{"formula": "Au", "sg": "Fm-3m, #225", "case": "hop of a single Pt impurity into an adjacent Au vacancy, migration path of 2.92 Å, initial-to-final site vector (0, 0.5, 0.5) in crystal coordinates", "xc": "GGA-PBEsol", "remark": "not checked against measurements", "forward hop barrier [eV]": 1.18}
{"formula": "W", "sg": "Im-3m, #229", "case": "hop of a single Fe impurity into an adjacent W vacancy, migration path of 2.74 Å, initial-to-final site vector (0.5, 0.5, 0.5) in crystal coordinates", "xc": "RPBE", "remark": "not checked against measurements", "forward hop barrier [eV]": 0.88}